Crystal	System	Functional	Remark	Shortest Hf–N bond length [Å]	Longest Hf–N bond length [Å]	Distance from adsorbate Hf to the bonded surface O atom [Å]	Vertical position with respect to the top non-H surface atom prior to adsorption [Å]
hydroxylated monoclinic HfO2(-111), with 2.3 terminal OH, 2.3 bridging OH and 2.3 H2O per nm²	Hf atom (bonded to 4 N, and to O of the surface) of intact adsorbed Hf(NEtMe)4, coverage 0.76 per nm²	r2SCAN+rVV10	at best metastable, as a reacted form is lower; a bond of the surface opens	2.04	2.27	2.37	1.6